Calculated properties

According to r2SCAN+rVV10, Cs2AgNbSe4 (Fddd) has a bulk elastic modulus of 18 GPa.

According to DFT (r2SCAN), LuMoO4 (P-1) has a bulk elastic modulus of 112 GPa.

According to DFT (r2SCAN), BaZrTeO6 (P312) has a bulk elastic modulus of 89 GPa.

At the DFT (r2SCAN) level, Ti2MoCu (Fm-3m) shows a bulk elastic modulus of 166 GPa.